DFT results

formula	symmetry	method	remark	calculated energy gap [eV]
KLuCr2O8 (potassium lutetium chromium oxide)	P-3m1, No. 164	HSE06 hybrid DFT	-	3.97
GdYO2Br2	P4mm, No. 99	HSE06 hybrid DFT	-	5.59
Tl4Pm3YS8 (thallium promethium yttrium sulfide)	R-3m, No. 166	HSE06 hybrid DFT	4f levels left out	2.13
Bi3O2Se3	I4/mmm, No. 139	HSE06 hybrid DFT	-	0.89